Li3Au (110) surface (Fm-3m), 8.8 Å thick
functional: PBE
work function: 3.16 eV

SnNbVS6 (Cm), sheet, 1 layer
functional: LDA
remark: doubtful
work function: 6.06 eV

NiAs2 (111) surface (Fm-3m), 10.2 Å thick
functional: PBE
work function: 4.75 eV

ordered Hf0.5Zr0.5N (110) surface (P4/mmm), 9.0 Å thick
functional: PBEsol
work function: 2.25 eV

MoGeSi (Fdd2), (010) surface, 11.0 Å film
functional: r2SCAN
work function: 4.31 eV

CoNiAl2 (110) surface (P4/mmm), 4.0 Å thick
functional: r2SCAN
work function: 4.80 eV

Hf2TiC3 (110) surface (I4/mmm), 9.1 Å thick
functional: PBEsol
work function: 4.15 eV

1T-Nb2CS2, freestanding sheet, thickness 1 layer
functional: PBE+rVV10L
work function: 5.54 eV

Heusler Co2MnSi (110) surface, 3.9 Å thick
functional: r2SCAN
remark: doubtful
work function: 4.57 eV

CoPd (Fd-3m), (001) surface, 7.5 Å film
functional: PBE
work function: 4.77 eV

Hf2Au (I4/mmm), (110) surface, 11.3 Å film
functional: PBEsol
work function: 3.92 eV

ThCr2Si2-type BaRu2As2 (101) surface, 7.8 Å thick
functional: PBE
work function: 4.16 eV

ZrNbCN (11-20) surface (R3m), 6.4 Å thick
functional: PBEsol
work function: 3.50 eV

Mn2NiSi (I-4m2), (100) surface, 5.4 Å film
functional: PBEsol
work function: 4.59 eV

CuAsN2 (110) surface (I-42d), 8.0 Å thick
functional: PBE
work function: 5.06 eV

GeSb2Se2Te2 (R3m), freestanding sheet, 2-layer slab
functional: PBEsol
remark: doubtful
work function: 5.74 eV